Crystal  Space group  Case  Method  Remark  γ_surf [J/m2]
CuBiO2  C2/m  (010) surface, 5.4 Å film  hybrid DFT (HSE06)  -  0.5
potassium hexafluoroarsenate(V) (KAsF6)  R-3m  (11-20) surface, d_slab = 11.2 Å  WC  -  0.1
Pb3S2Se  Immm  (100) surface, 8.4 Å film  HISS  doubtful: it includes the strain energy of another functional's geometry  0.2
Sr2PtZn  P21/m  (010) surface, 8.8 Å film  r2SCAN+SOC  doubtful: it includes the strain energy of another functional's geometry  0.7
BaYNO(100) surface  Pca21  d_slab = 10.7 Å  hybrid DFT (HSE06)  -  0.8
Ta6Nb(100) surface  C2/m  d_slab = 10.3 Å  HSE03  doubtful: it includes the strain energy of another functional's geometry  2.7
Ti2Nb3N5(010) surface  C2/m  d_slab = 6.5 Å  DFT-PBEsol  doubtful: the cell's symmetry or starting geometry may have kept it from a lower structure  1.6
Y3Ge2(100) surface  P4/mbm  d_slab = 3.8 Å  SevenNet-l3i5 (machine-learned potential)  -  1.2
K2PbSnAs2(11-20) surface  P3m1  d_slab = 4.2 Å  DFT (r2SCAN)  -  0.3
Ag6InAl(11-20) surface  R-3  d_slab = 11.5 Å  hybrid DFT (HSE06)  doubtful: it includes the strain energy of another functional's geometry  0.8
Zr2TiGeO8(100) surface  Cmmm  d_slab = 9.9 Å  r2SCAN+D3(BJ)  -  1.3
ZnInNO  Pca21  (100) surface, 8.8 Å film  DFT-PBEsol  -  1.1
V4CrMn3  P4/mmm  (110) surface, 4.0 Å film  DFT-PBEsol  -  3.3
Ti3GaN(101) surface  P4/mbm  d_slab = 13.5 Å  PET-OMAD-S (machine-learned potential)  -  2.3
IrIn2O6  P42/mnm  (001) surface, 19.7 Å film  hybrid DFT (HSE06)  doubtful: it includes the strain energy of another functional's geometry  1.5
Hf5RuRh4(110) surface  P4/mmm  d_slab = 7.0 Å  hybrid DFT (HSE06)  doubtful: it includes the strain energy of another functional's geometry  1.7
Pt3Sb2(010) surface  Ibam  d_slab = 11.0 Å  DFT-PBEsol  -  0.8
Rh5CuAl4  P4/mmm  (110) surface, 4.2 Å film  hybrid DFT (HSE06)  doubtful: it includes the strain energy of another functional's geometry  2.2
TiVAl2(100) surface  I4/mmm  d_slab = 11.6 Å  r2SCAN+D3(BJ)-ATM  -  2.2
Ti8In(100) surface  I4/mmm  d_slab = 13.3 Å  r2SCAN+D3(BJ)-ATM  doubtful: it includes the strain energy of another functional's geometry  2.5
VSn(10-11) surface  P6/mmm  d_slab = 7.6 Å  hybrid DFT (HSE06)  doubtful: it includes the strain energy of another functional's geometry  1.8
YScAs(101) surface  P4/nmm  d_slab = 3.6 Å  DFT-PBEsol  -  1.3
CaYCu2Ga4  Amm2  (110) surface, 3.6 Å film  DFT (LDA)  doubtful: it includes the strain energy of another functional's geometry  1.4
NbFeIrAl(110) surface  F-43m  d_slab = 4.3 Å  HISS  doubtful: it includes the strain energy of another functional's geometry  1.9